{"formula": "all-amorphous Al2O3-on-InGa3Zn2O8 stack", "case": "added Al atom (bonded to 4 O at 1.77 to 1.85 Å; 2.1 Å into the amorphous InGa3Zn2O8 from the interface) at Al on Ga's site (charge 0; 2.1 Å into the amorphous InGa3Zn2O8 from the interface) in a stack", "xc": "HSE06 hybrid DFT", "remark": "one small model of the interface", "ground-state intrinsic atomic orbital (IAO) charge on the aluminum atom [e]": 1.29}
{"formula": "all-amorphous Al2O3-on-In3GaZn2O8 stack", "case": "Al atom (bonded to 4 O at 1.73 to 1.85 Å; 2.1 Å from the defect's centre; 5.1 Å into the amorphous Al2O3 from the interface) at an O vacancy (charge +2; 5.2 Å into the amorphous Al2O3 from the interface) in a stack", "xc": "HSE06 hybrid DFT", "remark": "one small model of the interface; includes a wider rearrangement of the stack", "ground-state intrinsic atomic orbital (IAO) charge on the aluminum atom [e]": 1.36}